| Compound | System | Functional | Remark | E_B of occupied level 1 (numbered from the HOMO, degenerate levels grouped) [eV] | E_B of occupied level 2 (numbered from the HOMO, degenerate levels grouped) [eV] | E_B of occupied level 3 (numbered from the HOMO, degenerate levels grouped) [eV] | E_B of occupied level 4 (numbered from the HOMO, degenerate levels grouped) [eV] | E_B of occupied level 5 (numbered from the HOMO, degenerate levels grouped) [eV] | E_B of occupied level 6 (numbered from the HOMO, degenerate levels grouped) [eV] |
|---|---|---|---|---|---|---|---|---|---|
| gaseous Sn(NMe2) | name: (dimethylamido)tin | G0W0@ωB97X-D3(BJ)//ωB97X-D3(BJ) | not checked against measurements | 6.5 | 8.5 | 9.8 | 10.3 | 13.1 | 13.2 |